DFT results

Calculations on LiEuO2 [Pnma] with r²SCAN (remark: may be too low, without LO-TO splitting) yield a phonon cut-off frequency ν<sub>max</sub> of 617 cm^-1.

With r²SCAN, we obtain for monoclinic Cu<sub>2</sub>In<sub>2</sub>SiS<sub>6</sub> [Cc] a phonon cut-off frequency ν<sub>max</sub> of 591 cm^-1, a frequency of the highest longitudinal optical (LO) mode at the Γ point of 587 cm^-1, an average phonon frequency ⟨ω⟩ of 213 cm^-1, a first-moment Debye temperature of 410 K, a largest phonon band gap of 92 cm^-1 and a zero-point energy correction of 39.7 meV/atom.

With r²SCAN, we obtain for monoclinic lutetium niobium oxide (LuNbO<sub>4</sub>) [C2/m] a phonon cut-off frequency ν<sub>max</sub> of 970 cm^-1, a frequency of the highest longitudinal optical (LO) mode at the Γ point of 970 cm^-1, an average phonon frequency ⟨ω⟩ of 350 cm^-1, a first-moment Debye temperature of 672 K, a largest phonon band gap of 0 cm^-1 and a zero-point energy correction of 65.2 meV/atom.

With r²SCAN, we obtain for cubic cesium aluminum oxide (CsAlO<sub>2</sub>) [Fd-3m] a phonon cut-off frequency ν<sub>max</sub> of 930 cm^-1, a frequency of the highest longitudinal optical (LO) mode at the Γ point of 924 cm^-1, an average phonon frequency ⟨ω⟩ of 349 cm^-1, a first-moment Debye temperature of 670 K, a largest phonon band gap of 258 cm^-1 and a zero-point energy correction of 64.9 meV/atom.

With r²SCAN, we obtain for Zn2HfO4 [C2/m] a phonon cut-off frequency ν<sub>max</sub> of 760 cm^-1, an average phonon frequency ⟨ω⟩ of 329 cm^-1, a first-moment Debye temperature of 631 K, a largest phonon band gap of 0 cm^-1, a zero-point energy correction of 61.2 meV/atom and a specific heat c<sub>v</sub> at 298 K of 0.369 J/g·K.

With r²SCAN, we obtain for Er2Si2O7 [P21/c] a phonon cut-off frequency ν<sub>max</sub> of 1163 cm^-1, a frequency of the highest longitudinal optical (LO) mode at the Γ point of 1163 cm^-1, an average phonon frequency ⟨ω⟩ of 448 cm^-1, a first-moment Debye temperature of 860 K, a largest phonon band gap of 159 cm^-1 and a zero-point energy correction of 83.4 meV/atom.

Calculations on trigonal calcium copper sulfide (CaCu<sub>2</sub>S<sub>2</sub>) [P-3m1] with r²SCAN yield a phonon cut-off frequency ν<sub>max</sub> of 351 cm^-1, a frequency of the highest longitudinal optical (LO) mode at the Γ point of 328 cm^-1, an average phonon frequency ⟨ω⟩ of 176 cm^-1, a first-moment Debye temperature of 337 K, a largest phonon band gap of 12 cm^-1 and a zero-point energy correction of 32.7 meV/atom.

With r²SCAN, we obtain for monoclinic barium yttrium oxide (Ba<sub>2</sub>Y<sub>2</sub>O<sub>5</sub>) [C2/m] a phonon cut-off frequency ν<sub>max</sub> of 572 cm^-1, a frequency of the highest longitudinal optical (LO) mode at the Γ point of 562 cm^-1, an average phonon frequency ⟨ω⟩ of 254 cm^-1, a first-moment Debye temperature of 487 K, a largest phonon band gap of 0 cm^-1 and a zero-point energy correction of 47.2 meV/atom.